Calculated properties

According to HSE06 hybrid DFT, V3Se [I-42m] (+4.5% uniaxial strain along [001]) has an atomic volume of 13.5 Å³/atom. At the HSE06 hybrid DFT level, MgCd5Se3Te3 [No. 6] shows a calculated Eg^dir of 1.318 eV. At the r2SCAN meta-GGA level, Pt2Ni9Ge [No. 123] shows an average DOS within approximately ±0.4 eV of the Fermi level of 0.984 states/eV per atom, a spin polarization near the Fermi level of -59.19 % and a largest atomic spin magnetic moment of 0.887 μB. According to r2SCAN+rVV10, C6H4BCl3N2Se [No. 12] has a CBM effective mass of 2.69 mₑ.